First-principles data

crystal  system  method  remark  dopant segregation energy referenced to the mid-film site, negative when segregation is favored [eV per Zn]
slab model of the tetragonal ZrO2 (101) surface (P42/nmc, free-standing, 6 cation layers)  indices referred to a 3.6 × 3.6 × 5.2 Å cell, clean surfaces, 1 Zn substituting for Zr and 1 O vacancy per 45 Å² surface cell, dopants in the top cation layer  r2SCAN+rVV10  this method missed its lab check; the doped film is only metastable; the doped film is only metastable with the dopants in the middle; includes a rearrangement of a face with the dopants in the middle  -1.338